DFT results

When Al(CH₃)I₂* ⟶ Al(CH₃)I* + I* at the Al-terminated (110) facet of γ-phase TiAl is calculated with r2SCAN+rVV10//rev-vdW-DF2 (remark: the same calculation in rev-vdW-DF2 missed its lab check; the slab's lower magnetic state isn't used), the activation barrier from the adsorbed reactant is 0.02 eV and the energy of the transition state relative to the gas-phase reactant is -2.00 eV. We ran r2SCAN+rVV10//rev-vdW-DF2 on the splitting of surface-bound SiHOCH(CH₂N(CH₃)₂)(CH₃) into surface-bound SiOCH(CH₂N(CH₃)₂)(CH₃) and one hydrogen adatom on the (111) face of copper (remark: the same calculation in rev-vdW-DF2 missed its lab check; a lower path, on which other bonds change too, may exist) and found that its activation barrier from the adsorbed reactant is 0.47 eV. When breakdown of CHCC(C)CHCHC already adsorbed on iridium (211) into CHCCCHCHC* and adsorbed C is calculated with optB88-vdW//rev-vdW-DF2 (remark: the same calculation in rev-vdW-DF2 missed its lab check; a much lower path may exist), the activation barrier from the adsorbed reactant is 1.77 eV. We ran r2SCAN+rVV10//rev-vdW-DF2 on SiHN(C(CH₃)(NCH₃))(CH₃)* → Me-amd* + SiH* on the Ru(101̄1) surface (Me-amd: N,N'-dimethylacetamidinate) (remark: the same calculation in rev-vdW-DF2 missed its lab check) and found that its activation barrier from the adsorbed reactant is 0.38 eV. When the bond scission of adsorbed SiHOCH(CH₃)₂ that gives CH₃CH(CH₃)O* and SiH* on Si-terminated C54-type TiSi₂(111) is calculated with optB88-vdW//rev-vdW-DF2 (remark: the same calculation in rev-vdW-DF2 missed its lab check), the activation barrier from the adsorbed reactant is 0.64 eV. We ran rev-vdW-DF2 on the surface reaction MoF_ad → Mo_ad + F_ad on C/Mo(110) (C precoverage 8.9 atoms nm⁻²) (in-plane cell area 1.12 nm²) (remark: this method missed its lab check on clean surfaces' barriers; the surface itself rearranges; the layer rearranges into a higher form than its reference, and a lower one may exist; the layer has a lower arrangement that the search missed; the barrier may be too high, as the path starts above the reactants' lowest state; may include a further rebuilding of the surface; the barrier may be too low, as DFT didn't follow the whole path) and found that its activation barrier from the adsorbed reactant is 0.92 eV. We ran optB88-vdW//rev-vdW-DF2 on loss of one H atom from adsorbed CH₃OH to the surface, forming CH₂OH* and H*, on Si-terminated MoSi₂(112) in the tetragonal phase (remark: the same calculation in rev-vdW-DF2 missed its lab check) and found that its activation barrier from the adsorbed reactant is 1.77 eV and its energy of the transition state relative to the gas-phase reactant is 1.06 eV. We ran RPBE//rev-vdW-DF2 on the elementary step CH₃CH* + * → CH₃C* + H* on Mo₃Si(110) with Si termination and found that its activation barrier from the adsorbed reactant is 0.48 eV. When the surface reaction CH₃CHCH₃_ads → CH₃CCH₃_ads + H_ads on NiSi(111), Ni/Si termination is calculated with r2SCAN+rVV10//rev-vdW-DF2 (remark: the same calculation in rev-vdW-DF2 missed its lab check; the barrier may be too low, as DFT didn't follow the whole path), the activation barrier from the adsorbed reactant is 1.48 eV. We ran optB88-vdW//rev-vdW-DF2 on the reaction RuO3(OH)* → RuO3* + OH* on Al-terminated RuAl(100) (remark: the same calculation in rev-vdW-DF2 missed its lab check) and found that its activation barrier from the adsorbed reactant is 0.33 eV. When the dissociation of adsorbed CH₂CN into adsorbed CHCN and H on W(110) is calculated with r2SCAN+rVV10//rev-vdW-DF2 (remark: the same calculation in rev-vdW-DF2 missed its lab check), the activation barrier from the adsorbed reactant is 0.71 eV. When the reaction Ti(N(CH3)2)(NH3)* → Ti(HN(CH3)2)(NH2)* on N/Ti-terminated TiN(100) is calculated with optB88-vdW//rev-vdW-DF2 (remark: the same calculation in rev-vdW-DF2 missed its lab check), the activation barrier from the adsorbed reactant is 1.18 eV. We ran optB88-vdW//rev-vdW-DF2 on the elementary step cyclo[CCH₂CHCHCHCHCHCH]* → cyclo[CCH₂CCHCHCHCHCH]* + H* over Si-terminated PtSi(011) (lattice parameters b < a < c) (remark: the same calculation in rev-vdW-DF2 missed its lab check) and found that its activation barrier from the adsorbed reactant is 1.61 eV. We ran RPBE//rev-vdW-DF2 on the surface reaction cyclo[CCCHCHCHCH](ads) → cyclo[CCCCHCHCH](ads) + H(ads) on tetragonal WSi₂(112) (Si termination) (remark: a much lower path may exist) and found that its activation barrier from the adsorbed reactant is 1.60 eV. We ran RPBE//rev-vdW-DF2 on the surface reaction CH₃NC(CH₃)NCH₂_ads → CH₃NC(CH₃)NCH_ads + H_ads on NiAl(110), Al/Ni termination and found that its activation barrier from the adsorbed reactant is 0.80 eV and its energy of the transition state relative to the gas-phase reactant is -0.16 eV. When the surface reaction AlHCl_ads → AlH_ads + Cl_ads on Al₃Sc(111), Al/Sc termination is calculated with r2SCAN+rVV10//rev-vdW-DF2 (remark: the same calculation in rev-vdW-DF2 missed its lab check), the activation barrier from the adsorbed reactant is 0.30 eV. We ran rev-vdW-DF2 on the reaction AlH(N(CH3)2)2* → AlH(N(CH3)2)* + N(CH3)2* on Al-terminated Al3Ti(110) (remark: this method missed its lab check) and found that its activation barrier from the adsorbed reactant is 1.01 eV and its energy of the transition state relative to the gas-phase reactant is -1.80 eV. When the reaction Mo((CH3)3CN)2(N(CH3)2)(NH)* → Mo((CH3)3CN)2(HN(CH3)2)N* on Mo/N-terminated β-Mo2N(001) is calculated with rev-vdW-DF2 (remark: this method missed its lab check; the program warned about an electronic state; a much lower path may exist), the activation barrier from the adsorbed reactant is 2.09 eV. When the reaction Co(cyclo[CCHCHCHCH])(Cp)* → Co(Cp)* + cyclo[CCHCHCHCH]* on Al/Co-terminated CoAl(110) is calculated with rev-vdW-DF2 (remark: this method missed its lab check; the program warned about an electronic state), the activation barrier from the adsorbed reactant is 0.90 eV. When the reaction CH2N(C)CH2* → CH2NC* + CH2* on Ni-terminated δ-Ni2Si(100) (axes b < a < c) is calculated with RPBE//rev-vdW-DF2, the activation barrier from the adsorbed reactant is 0.98 eV. We ran r2SCAN+rVV10//rev-vdW-DF2 on the reaction Rh(CH3C(O)CHC(CH2)O)(acac)* → Rh(acac)* + CH3C(O)CHC(CH2)O* on Rh(111) (acac: acetylacetonate) (remark: the same calculation in rev-vdW-DF2 missed its lab check; DFT didn't follow the whole path; the slab's lower magnetic state isn't used) and found that its activation barrier from the adsorbed reactant is 1.36 eV. When the decomposition of surface-bound Al(CH₃O)I to surface-bound AlI and CH₃O on aluminum-terminated Al₃Ta(110) is calculated with RPBE//rev-vdW-DF2 (remark: the saddle has no imaginary mode on a rigid slab), the activation barrier from the adsorbed reactant is 0.71 eV. When the reaction Hf(N(CH3)2)2* → Hf(CH3NCH2)(N(CH3)2)* + H* on Si-terminated HfSi(210) (axes b < c < a) is calculated with RPBE//rev-vdW-DF2 (remark: the barrier may be too low, as DFT didn't follow the whole path), the activation barrier from the adsorbed reactant is 0.75 eV. We ran rev-vdW-DF2 on H₂O(a) → OH(a) + H(a) on Si-terminated CoSi₂(111) predosed to a coverage of 10.8 O atoms/nm² (in-plane cell area 1.12 nm²) (remark: this method missed its lab check on clean surfaces' barriers; the surface itself rearranges; the layer rearranges into a lower form than its reference; the layer has a lower arrangement that the search missed; the barrier may be too high, as the path starts above the reactants' lowest state; counts from the reactant's rearranged layer; the top may be too high, as its layer is in a higher form than the reactant's; may include a further rebuilding of the surface) and found that its activation barrier from the adsorbed reactant is 1.64 eV. When C2(ads) → 2 C(ads) on IrAl(110) (Al/Ir termination) is calculated with RPBE//rev-vdW-DF2 (remark: the surface itself rearranges; only an estimate, as no saddle converged), the activation barrier from the adsorbed reactant is 2.52 eV. When the elementary step TaI₃* + * → TaI₂* + I* on TaSi₂(101̄2) with Si termination is calculated with rev-vdW-DF2 (remark: this method missed its lab check; the surface itself rearranges), the activation barrier from the adsorbed reactant is 0.16 eV. We ran optB88-vdW//rev-vdW-DF2 on the reaction Ta(NH)Cl* → TaNCl* + H* on N-terminated ε-TaN(10-11) (remark: the same calculation in rev-vdW-DF2 missed its lab check) and found that its activation barrier from the adsorbed reactant is 0.86 eV. We ran RPBE//rev-vdW-DF2 on the reaction Al(iPr-amd)(C2H5)2* → Al(iPr-amd)(C2H5)* + C2H5* on Al-terminated θ-CuAl2(001) (iPr-amd: N,N'-diisopropylacetamidinate) (remark: the reactant is unbound in this method, so this means little) and found that its activation barrier from the adsorbed reactant is 0.78 eV. When the elementary step CH₃C(CH₂)OH* → CH₃C(CH)OH* + H* on the Si-terminated (011) surface of MnP-type RhSi (axes b < a < c) is calculated with optB88-vdW//rev-vdW-DF2 (remark: the same calculation in rev-vdW-DF2 missed its lab check), the activation barrier from the adsorbed reactant is 0.72 eV and the energy of the transition state relative to the gas-phase reactant is -0.39 eV. When the reaction SiI2N(C(CH3)(NCH3))(CH3)* → SiIN(C(CH3)(NCH3))(CH3)* + I* on Sc/Si-terminated ScSi(010) (axes c < a < b) is calculated with optB88-vdW//rev-vdW-DF2 (remark: the same calculation in rev-vdW-DF2 missed its lab check; the program warned about an electronic state; the saddle is mainly another motion than the bond's breaking), the activation barrier from the adsorbed reactant is 0.04 eV. When Rh(CH₂CHCH₂)₂* dissociation into Rh(CH₂CHCH₂)* and CH₂CHCH₂* on the Al/Rh-terminated RhAl(110) surface is calculated with r2SCAN+rVV10//rev-vdW-DF2 (remark: the same calculation in rev-vdW-DF2 missed its lab check), the activation barrier from the adsorbed reactant is 0.77 eV. We ran r2SCAN+rVV10//rev-vdW-DF2 on the reaction HfNCl2* → HfCl2* + N* on Hf/N-terminated HfN(100) (remark: the same calculation in rev-vdW-DF2 missed its lab check; the program warned about an electronic state) and found that its activation barrier from the adsorbed reactant is 3.08 eV.